Computed values

We ran MACE-MPA-0+D3(BJ) (machine-learned potential) on TiSiC2 [P3m1] (+3% biaxial strain in the (0001) plane) and found that its energy relative to the unstrained cell is 23.84 meV/atom and its mean in-plane stress, positive in tension is 10.28 GPa.
When Sc4AlN5 [Immm] (+4.5% biaxial strain in the (001) plane) is calculated with PBEsol, the energy relative to the unstrained cell is 61.30 meV/atom and the mean in-plane stress, positive in tension is 19.30 GPa.
When cubic TiCaO3 (+2% biaxial strain in the (001) plane) is calculated with PET-OMat-S (machine-learned potential), the energy relative to the unstrained cell is 10.03 meV/atom and the mean in-plane stress, positive in tension is 6.568 GPa.
We ran LDA on wurtzite InAs [P63mc] (+2.25% shear strain between [1-100] and [11-20]) and found that its energy relative to the unstrained cell is 1.081 meV/atom and its shear stress is 0.589 GPa.
When fluorite-type CuAl2 (+3% biaxial strain in the (001) plane) is calculated with PET-OMat-S (machine-learned potential), the energy relative to the unstrained cell is 12.05 meV/atom and the mean in-plane stress, positive in tension is 4.076 GPa.
We ran MACE-MPA-0 (machine-learned potential) on NbVO5 [Cm] (+2.4% biaxial strain in the (010) plane, other dimensions held) and found that its energy relative to the unstrained cell is 11.22 meV/atom and its mean in-plane stress, positive in tension is 5.031 GPa.
We ran r2SCAN on KRbH4N2 [Pm] (+1.5% uniaxial strain along [100]) and found that its energy relative to the unstrained cell is 0.151 meV/atom and its uniaxial stress, positive in tension is 0.399 GPa.
When the Ta-Nb-Pb compound Ta3Nb3Pb2 [R32] (+1.2% biaxial strain in the (0001) plane) is calculated with PET-OMAD-S (machine-learned potential), the energy relative to the unstrained cell is 1.897 meV/atom and the mean in-plane stress, positive in tension is 1.268 GPa.
We ran PBEsol on β-GeTe (+3% biaxial strain in the (001) plane) (remark: doubtful) and found that its energy relative to the unstrained cell is 21.89 meV/atom.
When Sr2Hf7O16 (strontium hafnium oxide) [R-3] (-2.25% biaxial strain in the (0001) plane) is calculated with MACE-MPA-0 (machine-learned potential), the energy relative to the unstrained cell is 13.67 meV/atom and the mean in-plane stress, positive in tension is -7.847 GPa.
When InGaP2 (indium gallium phosphide) [P3m1] (+3% biaxial strain in the (0001) plane) is calculated with vdW-DF, the energy relative to the unstrained cell is 17.20 meV/atom and the mean in-plane stress, positive in tension is 3.423 GPa.
We ran PET-MAD-S 1.6+D3(BJ) (machine-learned potential) on trigonal Te [P3121] (-1% biaxial strain in the (0001) plane) and found that its energy relative to the unstrained cell is 0.416 meV/atom and its mean in-plane stress, positive in tension is -0.187 GPa.
We ran optB88-vdW on paraguanajuatite (Bi2Se3) (+2% biaxial strain in the (0001) plane) and found that its energy relative to the unstrained cell is 5.664 meV/atom and its mean in-plane stress, positive in tension is 1.470 GPa.
We ran PBE on MgCdZn2Se4 [Pm] (-0.8% biaxial strain in the (001) plane) and found that its energy relative to the unstrained cell is 0.985 meV/atom and its mean in-plane stress, positive in tension is -0.675 GPa.
When Ru4IrCu3Al6 [Amm2] (+0.5% biaxial strain in the (001) plane) is calculated with PET-MAD-S 1.6 (machine-learned potential), the energy relative to the unstrained cell is 0.704 meV/atom and the mean in-plane stress, positive in tension is 1.748 GPa.
We ran PET-OMat-S (machine-learned potential) on Cd2SSe [C2/m] (-1.5% biaxial strain in the (100) plane) and found that its energy relative to the unstrained cell is 3.265 meV/atom and its mean in-plane stress, positive in tension is -1.654 GPa.
We ran MACE-MPA-0 (machine-learned potential) on a sheet of WReSSe3 (+1.5% biaxial strain in its plane) and found that its energy relative to the unstrained cell is 7.503 meV/atom and its mean in-plane stress, positive in tension is 2.444 N/m.
We ran rigid-ion Morse (force field) on orthorhombic perovskite ZrSrO3 [Pnma] (-1.5% uniaxial strain along [010]) and found that its energy relative to the unstrained cell is 2.872 meV/atom and its uniaxial stress, positive in tension is -4.449 GPa.
We ran PBE on Ni3Pb2S2 (nickel lead sulfide) [R-3m] (+3% biaxial strain in the (0001) plane) (remark: doubtful) and found that its energy relative to the unstrained cell is 8.017 meV/atom.
When ScInN2 (scandium indium nitride) [P4/mmm] (-0.75% uniaxial strain along [001]) is calculated with PET-OMat-S+D3(BJ) (machine-learned potential), the energy relative to the unstrained cell is 0.553 meV/atom and the uniaxial stress, positive in tension is -1.920 GPa.
When the Rh-Co compound RhCo2 [P-6m2] (+2% uniaxial strain along [0001], other dimensions held) is calculated with MACE-MPA-0 (machine-learned potential), the energy relative to the unstrained cell is 5.847 meV/atom and the uniaxial stress, positive in tension is 7.407 GPa.
We ran PET-OMat-S+D3(BJ) (machine-learned potential) on Mo3WSe8 [Imm2] (+3.6% biaxial strain in the (010) plane, other dimensions held) and found that its energy relative to the unstrained cell is 33.20 meV/atom and its mean in-plane stress, positive in tension is 6.977 GPa.
We ran MS2 on GeSi3 [Pmc21] (+2.25% shear strain between [001] and [100]) and found that its energy relative to the unstrained cell is 1.775 meV/atom and its shear stress is 1.183 GPa.
We ran MACE-MPA-0 (machine-learned potential) on In3GaAs4 (indium gallium arsenide) [P-43m] (+1.6% uniaxial strain along [111], other dimensions held) and found that its energy relative to the unstrained cell is 2.174 meV/atom and its uniaxial stress, positive in tension is 1.523 GPa.
When Hf2CN [R-3m] (-3% biaxial strain in the (0001) plane) is calculated with PBEsol (remark: doubtful), the energy relative to the unstrained cell is 40.21 meV/atom.
When TaNbN2 (tantalum niobium nitride) [P-6m2] (+3.6% uniaxial strain along [1-100], other dimensions held) is calculated with MACE-MPA-0 (machine-learned potential), the energy relative to the unstrained cell is 28.50 meV/atom and the uniaxial stress, positive in tension is 22.53 GPa.
We ran r2SCAN+D4 on willemite-II Si3N4 (+2.25% shear strain between [001] and [110]) and found that its energy relative to the unstrained cell is 3.528 meV/atom and its shear stress is 5.282 GPa.
We ran PBE on HfZrO4 (hafnium zirconium oxide) [P-4m2] (+1% uniaxial strain along [110]) and found that its energy relative to the unstrained cell is 1.331 meV/atom and its uniaxial stress, positive in tension is 4.027 GPa.
We ran PET-OMat-S+D3(BJ) (machine-learned potential) on InGaAl2N4 (indium gallium aluminum nitride) [P3m1] (-1% biaxial strain in the (0001) plane) and found that its energy relative to the unstrained cell is 2.843 meV/atom and its mean in-plane stress, positive in tension is -3.896 GPa.
When ScInAl2N4 [P3m1] (-0.75% biaxial strain in the (11-20) plane) is calculated with PET-MAD-S 1.6 (machine-learned potential), the energy relative to the unstrained cell is 1.304 meV/atom and the mean in-plane stress, positive in tension is -2.229 GPa.
We ran SevenNet-l3i5 (machine-learned potential) on L12 Zn3Ti [Pm-3m] (+2% uniaxial strain along [110], other dimensions held) and found that its energy relative to the unstrained cell is 2.774 meV/atom and its uniaxial stress, positive in tension is 2.852 GPa.
When ZnMgHg2Cd6Te10 [Pm] (-1% biaxial strain in the (001) plane) is calculated with PBE, the energy relative to the unstrained cell is 1.668 meV/atom and the mean in-plane stress, positive in tension is -0.682 GPa.